Calculated properties

Task: estimate the WC result for Sc2TaNbO8 (C2, monoclinic) (remark: doubtful: it includes the strain energy of another functional's geometry).
Answer: energy relative to the P2 order with 75% unlike pairs 41.36 meV/atom

Task: estimate the PBE result for W3Mn3Pt2 (P-6m2, hexagonal) (+3% biaxial strain parallel to (11-20)).
Answer: density of states within about 0.2 eV of the Fermi level 0.974 states/eV per atom, energy relative to the unstrained cell 34.70 meV/atom and mean in-plane stress, positive in tension 12.56 GPa